Calculated properties

According to B2GP-PLYP-D3(BJ)//ωB97X-D3(BJ), gaseous RhClBr2 (name: dibromochlororhodium) (remark: not checked against measurements; a ground state's spin is unsure; spin-contaminated) has a vertical electron affinity of 2.74 eV.
At the r2SCAN on r2SCAN+rVV10 geometries level, a C atom (in CH2O2; bonded to H and 2 O, and to C of the surface) of reacted HCOOH (turned into C2H5O2 (with CH3 from the slab, on Si)) on amorphous SiO2 with 2.1 OSiMe3 and 2.1 OH per nm² (coverage 0.69 per nm²) (remark: one small patch, and a learned potential made the glass; the surface is metastable, as it has a lower form; other products may be lower) shows a Bader charge of C (ground state) of 1.08 e, a Bader charge of C (with the core hole, counting its charge) of -0.07 e and an adsorbate's gain of Bader electrons with the core hole (which overstates the charge transfer) of 0.68.
According to rev-vdW-DF2, CH3C adlayer on the Rh(211) surface (in-plane cell area 1.07 nm²) has a work function (0.9 per nm²) of 4.78 eV, a mean Bader charge per adsorbate (0.9 per nm²) of -0.21 e, a work function (2.8 per nm²) of 4.30 eV, a mean Bader charge per adsorbate (2.8 per nm²) of -0.29 e, a work function (3.7 per nm²) of 4.12 eV and a mean Bader charge per adsorbate (3.7 per nm²) of -0.26 e.
According to DFT-PBEsol, interstitial B at the Si-terminated CoSi2(111)–Ta-terminated WC-type TaN(0001) coincidence boundary (one solute atom per 0.86 nm², with TaN strained -2.2% and -2.2% to fit a 7:12 surface-cell match at 10.9° rotation) (remark: not checked against measurements; an idealized interface, with no sites tried inside the TaN) has a segregation energy from an interstitial site in bulk CoSi2 (negative if bound) (most stable site) of -2.55 eV.
At the r2SCAN + Boltzmann transport with a constant mean free path level, Ca5Pt2 intermetallic (space group C2/c, #15) (crystal structure from r²SCAN, cell edges b, c, a in order of increasing length) (remark: this method missed its lab check) shows an ordinary weak-field Hall coefficient at 295 K (negative if electron-like) (averaged over directions) of -4.14 ×10⁻¹⁰ m³/C.
At the one-shot HSE06 on r2SCAN+rVV10 orbitals and geometries level, a free-standing HfO2 slab (parent phase: polar orthorhombic Pca21, orientation: (100), cation layers: 6) (bulk P along [001], NH3 surface density of 2 per 25 Å² on each of the two faces) (remark: not checked against measurements; it may have no barrier to the lower form; sensitive to the arrangement of H; only metastable) shows a change in ionisation energy from the bare film (from the bulk band edge, mean of both faces) of -3.32 eV.
According to r2SCAN-D4/SMD//B3LYP-D4, the aqueous cleavage of the Hf-O bond of Hf(OH)2F-OHf(OH)3 (a cluster model of HfO2) by HCl (3 further explicit waters, etchant at 1 mol/L, its parts already together, a path on which the metal first binds the new group) (remark: this method missed its lab check; the change with temperature is unreliable; the metal has fewer neighbors than in many solids, so may react far more easily than its film; the metal may hold too few waters; ωB97M-V's barriers on metals are below measured ones; forms with a further bridge, which can be much lower, were left out) has a log10 of the Eyring rate per bond in s⁻¹ (80 °C, 1 mol/L of preassociated etchant) of 5.3.
According to HSE06 (relaxed in HSE06), a-In-Ga-Zn-O (In:Ga:Zn = 1:1:2) containing an O_i defect (site forming a peroxide in charge state 0, one O bonded to Zn (2.01 Å) and In (2.17 Å), the other to Zn (1.97 Å) and In (2.29 Å), Fermi level at the CBM, relative to ½O2) (remark: a learned potential made the glass; not checked against measurements, and a related check on crystals missed; one site in one model; includes a lasting rearrangement of the glass) has a formation energy (charge -1) of -0.12 eV and a formation energy (charge -2) of -1.37 eV.
According to DFT (r2SCAN), O vacancy with added N near the amorphous Al2O3/amorphous SiO2 interface (within non-crystalline Al2O3, 1.2 Å from interface no. 1) (remark: one site in one model; one charge is only metastable; the glass itself may hold the carrier; includes a wider rearrangement of the stack; the same calculation in HSE06 missed its lab check) has a transition level above valence band of amorphous Al2O3 (+3/+2) of -0.79 eV.
According to rev-vdW-DF2 with HSE06 band edges, Ir(Ge) in α-GeTe (Δμi = 0 for all elements, relative to the elemental phases) (remark: not checked against measurements) has a formation energy with Fermi level in mid gap of 1.13 eV and a most stable charge with Fermi level in mid gap of -3 e.
According to hybrid DFT (HSE06), the (V(C)–P(C)) defect complex in 4H-SiC (4H polytype, charge +2, spin 1/2, on the quasi-cubic site of C and the quasi-cubic site of C, about C1 symmetry, nucleus: Si with 3 C at 1.83 to 1.87 Å, with the most spin) has a net spin on the atom (in its Voronoi cell) of 0.201 electrons, a net s spin on the atom (in its PAW sphere) of 0.012 electrons, a net p spin on the atom (in its PAW sphere) of 0.064 electrons and a net d spin on the atom (in its PAW sphere) of 0.006 electrons.
At the transition-state theory on optB88-vdW//r2SCAN+rVV10 level, MoCl5 adsorbed on a full inhibitor layer of trimethoxy(propyl)silane (bound by Si(nPr)(OMe)3 → SiC6H15O3* + ½ H2; 1.8 per nm²), less one molecule per cell, on bare Pt(111) (1.67 nm² cell, gas at 10 Pa) (remark: not checked against measurements; its electronic state is in doubt; with estimated vibrations) shows a log10 of the equilibrium fractional coverage by the intact molecule, ignoring reactions (400 °C) of 0.0.
According to PBE0-D3(BJ)//ωB97X-D3(BJ), the gas-phase reaction e + MoCl4Br → MoCl4 + Br⁺ + 2e (remark: not checked against measurements) has a thermochemical threshold energy at 0 K of 13.04 eV.
At the scalar-relativistic r2SCAN level, the isolated neutral Ge–Sn diatomic system (lowest potential curve found, separated-atom asymptote set to zero) (remark: not checked against measurements) shows an interaction energy (1.3 Å apart) of 43.02 eV, an interaction energy (1.4 Å apart) of 27.31 eV, an interaction energy (1.5 Å apart) of 17.08 eV, an interaction energy (1.6 Å apart) of 10.33 eV, an interaction energy (1.8 Å apart) of 2.872 eV and an interaction energy (2 Å apart) of -0.503 eV.
According to scalar-relativistic r2SCAN, the isolated neutral Ne–Hf diatomic system (lowest potential curve found, separated-atom asymptote set to zero) (remark: not checked against measurements; lacks spin-orbit coupling, which matters here) has an interaction energy (2.4 Å apart) of 0.378 eV, an interaction energy (2.6 Å apart) of 0.231 eV, an interaction energy (2.8 Å apart) of 0.151 eV, an interaction energy (3 Å apart) of 0.099 eV and an interaction energy (3.25 Å apart) of 0.051 eV.
According to PBEsol ΔSCF on r2SCAN+rVV10 geometries, a C atom (bonded to 3 H and Si; one of 3 alike) of intact adsorbed SiMe3(NMe2) on Ir(111), with a quarter layer of O in fcc hollows (2×2) (coverage 0.98 per nm²) (remark: its lab check passed, but had no case like this; at best metastable, as a reacted form is lower) has a core-level C 1s binding energy (from the Fermi level, calibrated to one measured line) of 283.85 eV.
At the r2SCAN on r2SCAN+rVV10 geometries level, the reaction Si-CH3 + HF → Si-F + CH4 of one molecule with one Si-CH3 bond in methyl-terminated OSG (SiCOH) with Me/Si ≈ 0.67 (Si27C18O45H54 cell) (representative scissile bond of 1.83 Å, attacked Si center bearing 3 O and 1 C, departing C bearing 3 H and 1 Si, angled 110°, 110° and 113° from that bond) (remark: not checked against measurements; the glass is a bond-switching model) shows an energy of the molecule beside the bond before it reacts (relative to the free gas and the empty glass) of -0.39 eV.
According to DFT-PBEsol, Hf-doped SrTiO3 perovskite (1 Hf replacing Ti per 4 f.u.) ((001) layer biaxially strained by -2%, P4 space group, pseudocubic a axis no longer than b) (remark: the same calculation in r2SCAN+rVV10 missed its lab check; for one orientation of the dopants; the cell is polar, so this may be a frozen ferroelectric's response; r2SCAN+rVV10 missed a lab check of how strain shifts anatase's soft mode; omits the quantum motion that keeps real SrTiO3 non-polar) has a soft-mode frequency along a of 96 cm-1, a soft-mode frequency along b of 96 cm-1, a soft-mode frequency along c of 168 cm-1, a soft-mode share of the ionic permittivity along a of 0.16, a soft-mode share of the ionic permittivity along b of 0.16 and a soft-mode share of the ionic permittivity along c of 0.38.
According to r2SCAN+rVV10, Y-doped wurtzite GaN with Y on 50% of cation sites (zero pressure, one Ga24Y24N48 SQS) has a density of 5.407 g/cm³, an effective polar phonon frequency (perpendicular to c) of 423 cm-1 and an effective polar phonon frequency (along c) of 350 cm-1.
At the DFT (r2SCAN) level, N at the Σ13 (510)[001] symmetric tilt grain boundary in bcc Mo (one solute atom per 0.76 nm²) (remark: only its sign was checked against measurements) shows a Rice-Wang change in the work of separation per solute atom (negative if embrittling) (solute at its most stable site on either fracture surface) of -1.04 eV and a change in the work of separation per area (solute at its most stable site on either fracture surface) of -0.22 J/m².
At the r2SCAN+rVV10 level, the reaction N-HfCl3* + N2H4 → N-HfCl2(NHNH2)* + HCl (co-reactant's ligand exchange; following N-H* + HfCl4 → N-HfCl3* + HCl; the grafted Hf is bonded to one N and three NH2 of the surface) on β-Si3N4(0001) with 6.0 NH2 and 6.0 NH per nm² (1.50 nm² cell) shows a length of the new Hf-N bond in the product of 2.13 Å.
At the BEEF-vdW on rescaled rev-vdW-DF2 geometries level, Si-terminated NiSi2(111) with one Ni atom 3.8 Å below the surface replaced by Ru (remark: the same calculation in rev-vdW-DF2 missed its lab check on pure metals) shows a substitution energy (Ru taken from solid Ru, Ni returned to ferromagnetic solid Ni) of -0.36 eV.
At the LAK + Boltzmann transport level, Pnma Rh2Si(010) with a flat, clean surface (in-plane cell area 80 Å²) (remark: the same calculation in r2SCAN missed its lab check on pure metals) shows a diffuseness 1 - p of electron scattering (share of drift momentum lost, 0 if specular) of 0.460, an added resistivity times thickness per surface of a thick film (averaged over current directions) of 11.02 μΩ cm nm, an added resistivity times thickness per surface of a thick film (current along [100]) of 15.84 μΩ cm nm, an added resistivity times thickness per surface of a thick film (current along [001]) of 6.18 μΩ cm nm, a diffuseness 1 - p of electron scattering (share of drift momentum lost, 0 if specular) (before relaxation) of 0.499 and an added resistivity times thickness per surface of a thick film (if it were fully diffuse) of 23.96 μΩ cm nm.
According to RPBE//r2SCAN+rVV10, the reaction O(surface) + 2 HF(g) → 2 F(surface) + H2O(g) on fluorine-modified α-MoO3(010) (0.8 O/nm² of the bare surface replaced, each by 2 F) (surface area of 1.29 nm² per cell) (remark: not checked against measurements; the slab may be too thin) has a mean reaction energy (from zero up to this coverage) of 0.14 eV.
According to RPBE + Boltzmann transport, Cu2As (space group P4/nmm) (remark: the same calculation in r2SCAN missed its lab check) has a phonon-limited resistivity at 373 K (along a) of 20.4 μΩ cm, a phonon-limited resistivity at 373 K (along c) of 25.5 μΩ cm and a phonon-limited resistivity at 373 K (averaged over directions) of 21.8 μΩ cm.
At the B2GP-PLYP-D3(BJ)//ωB97X-D3(BJ) level, the gas-phase reaction e + TiHF2 → TiHF + F⁺ + 2e (remark: not checked against measurements) shows a thermochemical threshold energy at 0 K of 23.75 eV.
At the unimolecular rate theory on PBE0-D3(BJ) level, gaseous TaI4 (10 Pa in 100 Pa of N2) (remark: the same calculation in ωB97M-V missed its lab check on main-group rates) shows a log10 of an upper bound on the total one-step unimolecular decomposition rate in s⁻¹ (100 °C) of -25.0, a log10 of an upper bound on the total one-step unimolecular decomposition rate in s⁻¹ (200 °C) of -16.5, a log10 of an upper bound on the total one-step unimolecular decomposition rate in s⁻¹ (300 °C) of -11.2, a log10 of an upper bound on the total one-step unimolecular decomposition rate in s⁻¹ (400 °C) of -7.7 and a temperature at which an upper bound on the total one-step unimolecular decomposition rate reaches 0.01 s⁻¹ of 675 °C.
According to r2SCAN+rVV10, tetragonal (P4mm) BaTiO3(001) sandwiched between RuO2-terminated SrRuO3(001) electrodes under short-circuit conditions (17 cation planes thick, ending in BaO, cubic perovskite SrRuO3 strained to fit the film, abrupt single-domain model, with Pb in place of all the outermost cations at its top interface, polarized away from the top interface) (remark: not checked against measurements; a band edge is near the Fermi level in r2SCAN+rVV10, so carriers may spill into the film; sensitive to spin in the reference capacitor) has a shift of the top interface's electron barrier from the stoichiometric interface's of -0.15 eV.
According to ωB97M-V//ωB97X-D3(BJ), the protolytic elimination of CH4 from AlH(CH3)2 + CH3OH to form AlH(CH3O)(CH3) in the gas phase has a Eckart tunneling factor at the highest transition state (100 °C) of 1, a Eckart tunneling factor at the highest transition state (200 °C) of 1, a Eckart tunneling factor at the highest transition state (300 °C) of 1 and a Eckart tunneling factor at the highest transition state (400 °C) of 1.
According to r2SCAN+rVV10, one Ag adatom on a bare (010)-oriented NiSi surface (Pnma cell with its shortest axis along b) (remark: the thin slab distorts; the surface is metastable, as it has a lower form) has a distance to the nearest Si atom (at its lowest site) of 2.46 Å, a height above the clean surface's outermost atom (at its lowest site) of 1.16 Å, a Bader charge (at its lowest site) of -0.06 e and a magnitude of its Hirshfeld spin moment (at its lowest site) of 0.00 μB.
At the LAK on r2SCAN geometries level, P-site-doped InP (F-43m) with 3.1×10²⁰ O atoms per cm³ (1.56% of that sublattice) (non-SOC calculation, ordered array of charge-neutral dopants, undoped r2SCAN+rVV10 cell parameters) (remark: not checked against measurements) shows a calculated mean energy of the impurity band in the gap (above the valence band edge) of 1.28 eV, a calculated bottom of the impurity band in the gap (above the valence band edge) of 0.87 eV, a calculated top of the impurity band in the gap (above the valence band edge) of 1.38 eV, a filling of the impurity band in the gap of 51 %, a share on O of the impurity band in the gap of 6 % and a share on O's neighbors of the impurity band in the gap of 40 %.
According to a collision-limit estimate on PBE0-D3(BJ), the gas-phase reaction [MoOF4]2 → 2 MoOF4 (remark: not checked against measurements; at the collision or kT/h limit) has a log10 of an upper bound on the high-pressure rate constant in s⁻¹ (200 °C) of 13.0, a log10 of an upper bound on the high-pressure rate constant in s⁻¹ (300 °C) of 13.1 and a log10 of an upper bound on the high-pressure rate constant in s⁻¹ (400 °C) of 13.1.